Simulation summary

| Formula | Symmetry | Case | Theory | Energy relative to the unstrained cell [meV/atom] | Uniaxial stress, positive in tension [GPa] |
|---|---|---|---|---|---|
| SnSi5C6 | R3 | under uniaxial strain of -2.25% in the [1-100] direction | PET-OMat-S (machine-learned potential) | 7.369 | -9.398 |